KNaFe₂O₄ in P2₁ was studied in PBE, where its largest atomic moment equals 3.23 μB, its magnetisation equals 0.00 T and its lead of parallel spins over the best other order equals -637 meV per magnetic atom.

H₆Si₂O in P2₁ was studied in HSE06, where its computed band gap equals 6.40 eV.

Within r²SCAN, lithium metaarsenite (LiAsO₂) in P2/c is found to have a net moment of 0.00 μB per atom.

Within PET-OMATPES, in a cluster expansion on structures that the potential relaxed and DFT didn't, NaGdTiGeO₆ in Pc (pair: Gd Na) is found to have an ordering energy by a learned potential's cluster expansion of -8 meV per atom.

Within r²SCAN, Cs₂LiInF₆ in P-3m1 is found to have a density of 4.53 g/cm³, an energy above competing phases of 36 meV/atom and a cohesive energy of 4.05 eV/atom.

Within r²SCAN, the (100) surface of LuNi2 Laves phase in Fd-3m (no spin) is found to have a work function of 3.58 eV.

Hg₃Te₂F₂ in I2₁3 was studied in r²SCAN, where its volume equals 25.8 Å³ per atom.

NbS4 in C2/m (no spin) was studied in HSEsol, where its energy of formation equals -0.78 eV per atom.